Simulation summary

When interstitial H near the interface of SiO2 on the polar faces of GaN (1.2 Å into the GaN from interface 1, the Ga face, (0001), of GaN against SiO2, bonded to 1 N at charge +1, bonded to 1 Ga at charge -1) is calculated with HISS (remark: one site in one model; its depth differs with its charge; the same calculation in HSE06 missed its lab check), the transition level above valence band of GaN (+1/-1) is 2.26 eV.
When V_N near the Si3N4/GaN interface on the polar faces of GaN (0.8 Å into the GaN from interface 2, the N face, (000-1), of GaN against Si3N4, at a site bonded to 3 Ga + 1 Si) is calculated with HSE06 (remark: one site in one model; a metastable level; this method missed its lab check), the transition level above valence band of GaN (+1/0) is 2.70 eV, the transition level below conduction band of GaN (+1/0) is 0.51 eV, the transition level above valence band of amorphous Si3N4 (+1/0) is 2.42 eV and the transition level below conduction band of amorphous Si3N4 (+1/0) is 2.03 eV.
When a near-interface V_Ga at Al2SiO5/GaN(0001) (3.5 Å into the GaN from interface 1, the Ga face, (0001), of GaN against Al2SiO5, at a site bonded to 4 N) is calculated with HISS (remark: one site in one model; a metastable level in HSE06; includes a wider rearrangement of the stack; the same calculation in HSE06 missed its lab check), the transition level above valence band of GaN (+1/0) is 2.52 eV.